Computed values

Calculations on CaBiTiO$_{5}$ [P2$_{1}$/c, #14] with DFT-r2SCAN yield a states at the Fermi level of 0.15 per eV per atom.
With DFT-r2SCAN, we obtain for NpPN [Cmcm, #63] a states at the Fermi level of 0.53 per eV per atom.
Calculations on Cr$_{2}$NiRh$_{2}$ [C2/m, #12] with DFT-r2SCAN yield a states at the Fermi level of 0.66 per eV per atom.
Calculations on YSc2SnN [P4/mmm] with DFT-r2SCAN yield a states at the Fermi level of 0.68 per eV per atom.
With DFT-r2SCAN, we obtain for AgPd$_{2}$Se$_{4}$ [Fd-3m, #227] a states at the Fermi level of 0.55 per eV per atom.
With DFT-r2SCAN, we obtain for Hf$_{15}$Zr [P-6m2, #187] a states at the Fermi level of 0.62 per eV per atom.
With DFT-r2SCAN, we obtain for Mg$_{4}$NiPt$_{3}$ [I4/mmm, #139] a states at the Fermi level of 0.35 per eV per atom.
With DFT-r2SCAN, we obtain for YScAg$_{4}$ [Cmmm, #65] a states at the Fermi level of 0.37 per eV per atom.
Calculations on AgF [Pmmn, #59] with DFT-r2SCAN yield a states at the Fermi level of 0.067 per eV per atom.
Calculations on Ba$_{5}$Ag$_{4}$In [P4/mmm, #123] with DFT-r2SCAN yield a states at the Fermi level of 0.86 per eV per atom.
With DFT-r2SCAN, we obtain for TaPd$_{7}$ [I4/mmm, #139] a states at the Fermi level of 0.33 per eV per atom.
Calculations on V$_{4}$MoS$_{8}$ [P6$_{3}$/mmc, #194] with DFT-r2SCAN yield a states at the Fermi level of 0.068 per eV per atom.